second transition state for hydrolysis of the Ge–Si bond in the SiGe cluster model Ge(SiH3)(OH)2-SiH3 in water, 6 further explicit waters, in pure water, direct path with no adduct; at this point: 2 H transfers by ωB97M-V/SMD//B3LYP-D4 -> intrinsic atomic orbital charge on the central Ge 1.32 e, intrinsic atomic orbital charge on the leaving Si -0.27 e
third transition state in the aqueous oxidation of the Ge-Si bond of Ge(OH)3-SiH3 (a cluster model of SiGe) by H2O2 with HF, 3 further explicit waters, etchant at 1 mol/L, its parts already together, multistep oxidation; at this point: 2 H transfers by ωB97M-V/SMD//B3LYP-D4 -> intrinsic atomic orbital charge on the central Ge 0.80 e, intrinsic atomic orbital charge on the leaving Si 1.07 e
INT3 species formed when aqueous OH⁻ cleaves the Ge-Si bond of the SiGe cluster model GeH2F-SiH3, 3 further explicit waters, etchant at 1 mol/L, associative path; at this point: with the bond broken and a new group on the center by ωB97M-V/SMD//B3LYP-D4 -> intrinsic atomic orbital charge on the central Ge 1.20 e, intrinsic atomic orbital charge on the leaving Si -0.29 e
second intermediate in the aqueous oxidation of the Ge-Si bond of Ge(OSiH3)2(SiH3)-SiH3 (a cluster model of SiGe under its native oxide) by H2O2, 3 further explicit waters, etchant at 1 mol/L, multistep oxidation; at this point: with the bond broken and nothing in its place by ωB97M-V/SMD//B3LYP-D4 -> intrinsic atomic orbital charge on the central Ge 0.40 e, intrinsic atomic orbital charge on the leaving Si 1.01 e